| compound | space group | functional | shear modulus (Hill average) [GPa] | Young's modulus (Hill average) [GPa] | Poisson's ratio (Hill average) | longitudinal speed of sound in a polycrystal [km/s] | transverse speed of sound in a polycrystal [km/s] | elastic Debye temperature [K] |
|---|---|---|---|---|---|---|---|---|
| ordered Ta0.5Nb0.5W | Pmmm | SevenNet-0 (machine-learned potential) | 43.58 | 123.6 | 0.418 | 4.463 | 1.674 | 219.4 |